Computed values

According to DFT-PBEsol, Ir3PuB2 (No. 191) has a ρ_calc of 17.69 g/cm^3, a mean distance to the closest neighbouring atom of 2.293 Å, a unit cell dimension a of 5.619 Å, a lattice parameter c of 2.892 Å and an average distance between Ir and its 4 nearest neighbours of 2.173 Å.
According to DFT-PBEsol, NiPt2MnFe2 (No. 99) (remark: not the ground state) has a ρ_calc of 13.23 g/cm^3, a mean distance to the closest neighbouring atom of 2.571 Å, a unit cell dimension a of 2.688 Å, a lattice parameter c of 10.69 Å and an average distance between Mn and its 12 nearest neighbours of 2.628 Å.
At the DFT (r2SCAN) level, Ru2MoTaSi2 (No. 25) ((2,2) superlattice) shows a ρ_calc of 10.35 g/cm^3, a mean distance to the closest neighbouring atom of 2.527 Å, a unit cell dimension a of 2.846 Å, a b-axis length of 4.170 Å, a lattice parameter c of 14.46 Å and an average distance between Mo and its 14 nearest neighbours of 2.793 Å.
At the DFT (r2SCAN) level, HfZrGe2Se8 (I-4) shows a ρ_calc of 6.319 g/cm^3, a mean distance to the closest neighbouring atom of 2.479 Å, a unit cell dimension a of 6.272 Å, a lattice parameter c of 13.99 Å and an average distance between Ge and its 4 nearest neighbours of 2.432 Å.
According to HSE06+D3, YLuH2ClI3 (P3m1) (1 + 1 superlattice) has a ρ_calc of 5.684 g/cm^3, a mean distance to the closest neighbouring atom of 2.621 Å, a unit cell dimension a of 3.888 Å, a lattice parameter c of 15.22 Å, an average distance between Y and its 3 nearest neighbours of 2.245 Å and an average distance between Lu and its 3 nearest neighbours of 2.245 Å.
At the hybrid DFT (HSE06) level, LuLaO3 (No. 13) ((2,2) superlattice) shows a ρ_calc of 8.277 g/cm^3, a mean distance to the closest neighbouring atom of 2.247 Å, a unit cell dimension a of 5.924 Å, a b-axis length of 7.432 Å, a lattice parameter c of 6.599 Å and an interaxial angle β in the conventional cell of 91.85 deg.
According to DFT-PBEsol, Y3TiO (Pm-3m) has a ρ_calc of 5.243 g/cm^3, a mean distance to the closest neighbouring atom of 2.552 Å, a unit cell dimension a of 4.713 Å and an average distance between Ti and its 12 nearest neighbours of 3.333 Å.
According to hybrid DFT (HSE06), GaAl2InAsPSb2 (No. 1) ((1,1) superlattice) has a ρ_calc of 4.631 g/cm^3, a mean distance to the closest neighbouring atom of 2.488 Å, a unit cell dimension a of 5.958 Å, a b-axis length of 5.965 Å, a lattice parameter c of 7.251 Å and an average distance between P and its 4 nearest neighbours of 2.440 Å.